Computed values

[r2SCAN] Sr3MgAu3 [C2/m]: mean Bader basin volume (Sr) = 21.8 Å³, mean Bader basin volume (Mg) = 9.6 Å³, mean Bader basin volume (Au) = 41.5 Å³
[r2SCAN] YAu4In [P4/mmm]: mean Bader charge (Y) = 1.83 e, mean Bader charge (Au) = -0.67 e, mean Bader charge (In) = 0.85 e